Calculated properties

crystal & case & theory & remark & result \\
\hline
the reaction Ir(CH2CHCH2)(CO)3* + O* → Ir(CH2CHCH)(CO)3* + OH* on Ir(211) precovered with 7.7 O per nm² & 1.82 nm² cell & optB88-vdW//rev-vdW-DF2 & the same calculation in rev-vdW-DF2 missed its lab check on clean surfaces' barriers; an adsorbed state may be short-lived; it may split as it lands; only an estimate, as no saddle converged & Ea relative to separately adsorbed reactants 1.14 eV \\
the reaction Al(CH3)2* + RhCl(CO)2* → Al(CH3)2Cl* + Rh(CO)2* on Rh(100) & - & optB88-vdW//rev-vdW-DF2 & the same calculation in rev-vdW-DF2 missed its lab check & Ea relative to separately adsorbed reactants 0.33 eV \\
step H₂* + F* → HF* + H* on Mo(321) with a preadsorbed F coverage of 10.8 nm⁻² & surface cell area 1.11 nm² & RPBE//rev-vdW-DF2 & - & Ea relative to separately adsorbed reactants 1.11 eV; reverse barrier height, Eb,rev, from products at infinite separation on the surface 1.01 eV \\
the reaction Ru(Me-amd)2(CO)2* + O* → Ru(Me-amd)(CO)2* + CH3NC(CH3)(O)NCH3* on Ru(0001) precovered with 7.5 O per nm² & 1.59 nm² cell, Me-amd: N,N'-dimethylacetamidinate & optB88-vdW//rev-vdW-DF2 & the same calculation in rev-vdW-DF2 missed its lab check on clean surfaces' barriers; the barrier may be far too high, as the path may not begin at the reactant's lowest pose; the barrier may be too low, as DFT didn't follow the whole path; a lower path may have been missed; only an estimate, as no saddle converged & Ea relative to separately adsorbed reactants 4.04 eV \\